- Se3SiTl2 (space group P-1, triclinic), V_Se[0] (site 2 of 3), 36-atom cell, chemical potentials of the pure elements: DFT-LDA (remark: doubtful: it includes the strain energy of another functional's geometry) E_form 2.00 eV
- MoNb14Ta (space group P4/mmm, tetragonal), N_i[0], 32-atom cell, chemical potentials of the pure elements: HSE (remark: doubtful: it includes the strain energy of another functional's geometry) E_form -3.10 eV
- CoSn8 (space group P31m, trigonal), Sn_i[0], 27-atom simulation cell, Co-rich chemical potentials: MACE-MPA-0 (machine-learned potential) E_form 0.15 eV
- Co2N (space group Pbcn), neutral Co-on-N antisite, 24-atom cell, N-rich: GGA-PBEsol E_form 4.02 eV
- O6ScTaZr (space group P4_2nm, tetragonal), Zr_Ta[0], 36-atom cell, chemical potentials of the pure elements: HSE (remark: doubtful: it includes the strain energy of another functional's geometry) E_form 1.88 eV
- MgS5SeZn5 (space group Pm, monoclinic), V_S[0] (site 2 of 5), 24-atom cell, chemical potentials of the pure elements: r²SCAN E_form 4.20 eV
- HfMoNiTi (space group P4mm, tetragonal), V_Ti[0], 32-atom cell, chemical potentials of the pure elements: r²SCAN E_form 3.29 eV
- CsVS2O8 (space group P-3), neutral H interstitial, 36-atom cell, from the pure elements: r²SCAN+D3(BJ) (remark: doubtful: it includes the strain energy of another functional's geometry) E_form 0.75 eV
- RuCu8Al3 (space group P3m1), neutral Al-on-Cu antisite (site 2 of 8), 36-atom cell, from the pure elements: GGA-PBEsol E_form -0.50 eV
- CuGa2V (space group P4/mmm, tetragonal), Vac_Cu[0], 32-atom cell, chemical potentials of the pure elements: DFT-LDA (remark: doubtful: it includes the strain energy of another functional's geometry) E_form 0.95 eV
- AlMnPd6 (space group P4/mmm, tetragonal), V_Pd[0] (next to 4 Mn and 8 Pd), 32-atom cell, chemical potentials of the pure elements: r²SCAN+rVV10 (remark: doubtful: it includes the strain energy of another functional's geometry) E_form 1.88 eV
- Ge2LaRhZn (space group I-4m2, tetragonal), C_i[0], 25-atom cell, chemical potentials of the pure elements: HSE (remark: doubtful: it includes the strain energy of another functional's geometry) E_form 3.08 eV
- LaPtCu4 (space group F-43m), neutral Cu vacancy, 24-atom cell, from the pure elements: r²SCAN E_form 0.53 eV
- hexagonal H3LaO3, V_O[0], 28-atom cell, chemical potentials of the pure elements: HSE (remark: doubtful: it includes the strain energy of another functional's geometry) E_form 3.90 eV
- ordered Si0.5Ge0.5O2 (space group Cmmm, orthorhombic), V_Ge[0], 24-atom cell, chemical potentials of the pure elements: WC (remark: doubtful: it includes the strain energy of another functional's geometry) E_form 11.02 eV
- La6O12Ta (space group R-3, rhombohedral), V_O[0] (next to 4 La), 38-atom cell, chemical potentials of the pure elements: SevenNet-0 (machine-learned potential) E_form 1.19 eV
- Ba2ZrSnO6 (space group P4/mmm), neutral O vacancy (next to 2 Zr), 30-atom cell, from the pure elements: MACE-MPA-0 (machine-learned potential) E_form 5.63 eV
- Sn2Si5C2Ge5 (space group P1), neutral Ge-on-Si antisite (site 3 of 5), 28-atom cell, from the pure elements: GGA-PBEsol E_form 0.30 eV
- Ca2Pd2Cu (space group Immm), neutral Ca vacancy, 30-atom cell, from the pure elements: r²SCAN E_form 2.51 eV
- Mo3Co2N (space group P4132), neutral Mo vacancy, 24-atom cell, from the pure elements: r²SCAN+rVV10 E_form 2.25 eV
- ordered Si0.5Ge0.5 (space group P1, triclinic), V_Si[0] (site 1 of 7), 28-atom simulation cell, Ge-rich chemical potentials: mBEEF (remark: doubtful: it includes the strain energy of another functional's geometry) E_form 3.56 eV
- Ag2BS4Sb (space group Pmn2_1, orthorhombic), V_B[0], 32-atom cell, chemical potentials of the pure elements: r²SCAN+D3(BJ) E_form 2.44 eV
- LaYSbO2 (space group I4mm), neutral Sb vacancy, 25-atom cell, from the pure elements: SevenNet-l3i5 (machine-learned potential) (remark: doubtful: the cell's symmetry or starting geometry may have kept it from a lower structure) E_form 0.53 eV
- AsSc2 (space group P-62m, hexagonal), C_i[0], 27-atom simulation cell, Sc-rich chemical potentials: r²SCAN E_form 0.36 eV
- CdMgS3Zn (space group Cm, monoclinic), V_Cd[0], 36-atom cell, chemical potentials of the pure elements: GGA-PBEsol E_form 4.29 eV
- yttrium fluoroselenide (space group P4/nmm, tetragonal), V_Se[0], 24-atom cell, chemical potentials of the pure elements: r²SCAN E_form 4.39 eV
- Ti3NbGe5Si3 (space group P2), neutral Si vacancy (next to 5 Ge, 1 Nb, 4 Si and 4 Ti), 36-atom cell, from the pure elements: r²SCAN E_form 1.85 eV
- CuGa4Ir3Sr2 (space group P-4m2, tetragonal), V_Sr[0], 30-atom cell, chemical potentials of the pure elements: PET-MAD-S 1.6 (machine-learned potential) E_form 3.52 eV
- ordered Ga0.75Al0.25Sb (space group P-4m2, tetragonal), V_Sb[0] (next to 2 Al and 2 Ga), 32-atom cell, chemical potentials of the pure elements: N12 (remark: doubtful: it includes the strain energy of another functional's geometry) E_form 3.31 eV
- GaIn2Sb3 (space group P2_1, monoclinic), Sb_Ga[0], 24-atom cell, chemical potentials of the pure elements: r²SCAN+D3(BJ) (remark: doubtful: it includes the strain energy of another functional's geometry) E_form 1.66 eV
- MoRh9Ta2 (space group P4/mmm, tetragonal), V_Rh[0] (site 4 of 4), 48-atom cell, chemical potentials of the pure elements: GGA-PBEsol E_form 2.92 eV
- N3Ta2V (space group P-6m2, hexagonal), B_i[0], 24-atom cell, chemical potentials of the pure elements: mBEEF (remark: doubtful: it includes the strain energy of another functional's geometry) E_form 5.58 eV